According to DFT (r2SCAN), orthorhombic ScFe2Si2 (space group Pbcm, No. 57) has an E_form of -0.6 eV atom⁻¹. According to DFT (r2SCAN), orthorhombic KNb3O8 (space group Cmcm, No. 63) has an E_form of -2.9 eV atom⁻¹. According to DFT (r2SCAN), monoclinic LaGaSe2 (space group Pm, No. 6) has an E_form of -1.6 eV atom⁻¹. According to DFT (r2SCAN), monoclinic KLiGd2Mo4O16 (space group C2/c, No. 15) has an E_form of -2.6 eV atom⁻¹. According to DFT (r2SCAN), monoclinic La6Pt2N (space group P2_1/c, No. 14) has an E_form of -1.0 eV atom⁻¹. According to r2SCAN0, Sc8Si7O24(AsO4) (space group Cm) has an E_form of -3.4 eV atom⁻¹. At the r2SCAN+rVV10 level, orthorhombic Ti6ON2 (space group Pnnm, No. 58) shows an E_form of -1.7 eV atom⁻¹. At the DFT (r2SCAN) level, orthorhombic Ba2IrO3 (space group Immm, No. 71) shows an E_form of -2.1 eV atom⁻¹. At the r2SCAN+rVV10 level, tetragonal Cs2GeI4 (space group I4/mmm, No. 139) shows an E_form of -1.2 eV atom⁻¹. According to DFT (r2SCAN), monoclinic Mg7Au2In (space group C2/m, No. 12) has an E_form of -0.3 eV atom⁻¹. According to DFT (r2SCAN), orthorhombic TaMoB3 (space group Cmcm, No. 63) has an E_form of -0.6 eV atom⁻¹. According to hybrid DFT (HSE06), MgVO2 (space group R-3m) has an E_form of -2.6 eV atom⁻¹.